Crystal, Space group, Theory, Result
ScNiIrSn, F-43m, DFT (r2SCAN), bulk modulus B 166 GPa
BaSr2Au6, P6/mmm, DFT (r2SCAN), Ba 5d partial density of states at the Fermi level per eV per Ba atom 0.33; Sr 4d partial density of states at the Fermi level per eV per Sr atom 0.31; Au 5d partial density of states at the Fermi level per eV per Au atom 0.043
Sr5Bi2O2, P4/mmm, r2SCAN+rVV10 shifted to the HSE06 gap, calculated excess of the optical onset over the energy gap 0.23 eV; direct optical absorption onset E_onset at 10 μm⁻¹ 1.99 eV; direct contribution to the absorption coefficient at 589 nm 13 per μm; photovoltaic efficiency limit of a 0.5 μm film from direct optical transitions 27.0 %
Ra2NH, P-3m1, r2SCAN+rVV10, slope of E_g versus pressure 18.0 meV/GPa; calculated band gap volume deformation potential -0.56 eV; calculated rate of change of the minimum vertical gap with the natural logarithm of volume -0.04 eV; bulk modulus B 31.1 GPa
Ba4PdSi3, Pmm2, DFT (r2SCAN), lightness (L*) 71; a* coordinate in CIELAB color space 0.00; color parameter b* 2; CIELAB chroma C* 2
Ba4Nb4O11, P4/mmm, DFT (r2SCAN), mean net atomic charge of Ba from Bader analysis 1.49 e; mean net atomic charge of Nb from Bader analysis 2.20 e; mean net atomic charge of O from Bader analysis -1.34 e
Ba4PtN, C2/m, r2SCAN+rVV10, C46 -0.8 GPa
C12H6F2N2O4Zn, Fdd2, r2SCAN+rVV10, "hole effective mass along c 13 m₀; m_h* along a 13 m₀; m*_h,b 16 m₀"